{"compound": "Al2Ni3Co3Nb4", "space_group": "Pm", "method": "MACE-MPA-0 (machine-learned potential)", "remark": "doubtful: the cell and its end members may not have kept one structure", "mixing energy relative to Nb2Co3Al and Nb2Ni3Al in the P63/mmc structure [meV atom⁻¹]": -3.961}
{"compound": "Al2Ni5CoNb4", "space_group": "Amm2", "method": "optB88-vdW", "remark": "doubtful: it includes the strain energy of another functional's geometry", "mixing energy relative to Nb2Co3Al and Nb2Ni3Al in the P63/mmc structure [meV atom⁻¹]": -3.869}